{"compound": "AgSiTe₂", "space_group": "P2₁/c", "system": "non-spin-polarized", "method": "r²SCAN+rVV10", "heat of formation [eV/atom]": -0.08}
{"compound": "Nb₄Fe₄CoSb₄", "space_group": "P-43m", "method": "r²SCAN+rVV10", "maximum on-site magnetic moment [Bohr magnetons]": 1.53, "net magnetization [T]": 0.15, "Fermi-level spin polarization magnitude [%]": 62, "E(lowest non-FM order) − E(FM) [meV per magnetic atom]": 16}
{"compound": "Rb₂CuPd₂S₄", "space_group": "Fmmm", "method": "r²SCAN+rVV10", "theoretical density [g/cm^3]": 4.44, "formation energy with respect to competing phases [meV per atom]": 34, "cohesive energy of the solid [eV/atom]": 3.78}
{"compound": "Nb₅Co₃", "space_group": "P4/mmm", "method": "DFT (r2SCAN)", "average volume per atom [Å³ per atom]": 15.6}